DFT results

1. Ba3ZrPbSnO9 (Amm2): TPSS (remark: doubtful: it includes the strain energy of another functional's geometry) formation energy -2.49 eV/atom
2. Ba$_{3}$Hg$_{3}$As$_{2}$P (P$\bar{6}$, hexagonal): PBEsol+D3(BJ) (remark: doubtful: it includes the strain energy of another functional's geometry) formation energy -0.67 eV/atom
3. ordered InCl$_{0.5}$I$_{0.5}$ (Amm2, orthorhombic): LDA formation energy -0.83 eV/atom
4. KFeSi$_{2}$O$_{6}$ (C2/c, monoclinic): PBE+U formation energy -2.70 eV/atom
5. VHfS$_{4}$ (C2/m, monoclinic): r2SCAN (remark: doubtful: it includes the strain energy of another functional's geometry) formation energy -1.36 eV/atom
6. Sr2SnPbO6 (P4/mmm): r2SCAN formation energy -2.12 eV/atom
7. ScAlO3 (Pm-3m): r2SCAN formation energy -3.15 eV/atom
8. CoAs (P6$_{3}$/mmc, hexagonal): PET-OMat-S (machine-learned potential) formation energy -0.26 eV/atom; vs experiment: CoAs (CoP type, Pnma): formation enthalpy = -13.6 kcal/mol (298 K)
9. LiHf5 (P-62m): SevenNet-0 (machine-learned potential) formation energy 0.14 eV/atom
10. Ag$_{3}$Co$_{3}$Sn$_{2}$ (R$\bar{3}$m, rhombohedral): PET-OMat-S (machine-learned potential) formation energy 0.21 eV/atom
11. Cu2InGaO4 (P2/m): PBEsol formation energy -1.27 eV/atom
12. S$_{2}$MoO$_{9}$ (P$\bar{3}$m1, trigonal): PBEsol formation energy -0.81 eV/atom